Simulation summary

Crystal	Symmetry	Theory	Formation energy per atom [eV atom⁻¹]
ZrV₂O₆I₂	#164	DFT (r2SCAN)	-2.41